DFT results

When manganese germanium diarsenide [I-42d, No. 122] is calculated with PBE+D3, the formation energy is 0.02 eV per atom.

When Fe₂Ge₃ [P-4c2, No. 116] is calculated with revPBE+D3, the formation energy is -0.25 eV per atom.